{"compound": "ZrPbS", "space_group": "P4/nmm", "system": "at 0.5 GPa", "method": "PBEsol", "change in volume [%]": -0.535}